Be4HgTe5 (I-4m2, tetragonal) by WC → calculated band gap 1.13 eV
Sn7Si2C3 (P3m1, trigonal), at p = 4 GPa by hybrid DFT (HSE06) → calculated band gap 0.00 eV
HfFeNiSi2 (I-4m2) by hybrid DFT (HSE06) → calculated band gap 0.00 eV
Hg3HfSe2Br6 (P21/c) by DFT-PBEsol → calculated band gap 2.14 eV